DFT results

When the reaction O-H* + Ru(acac)3 → O-Ru(acac)2* + Hacac (Ru(acac)3 = tris(acetylacetonato)ruthenium) at a full inhibitor layer of (dimethylamino)trimethylsilane (bound by SiMe3(NMe2) + H* → SiC3H9* + C2H7N; 2.8 per nm²) on amorphous SiO₂ surface with an OH density of 4.1 nm⁻² (1.45 nm² cell, gas at 10 Pa) is calculated with transition-state theory on rev-vdW-DF2//r2SCAN+rVV10 (remark: not checked against measurements; crowded by its periodic images; from a constrained structure, not a true saddle; one patch of a glass that a learned potential made; the slab has a lower form; with estimated vibrations), the Arrhenius E_a of the reaction from the adsorbed state at 250 °C is 4.05 eV and the lg(k/s⁻¹) for the reaction starting from the adsorbed state, 250 °C is -28.5.